With r²SCAN+D4, we obtain for LiCd2Cl5 in P3m1 a density of 3.53 g/cm³ and an energy above competing phases of 27 meV/atom.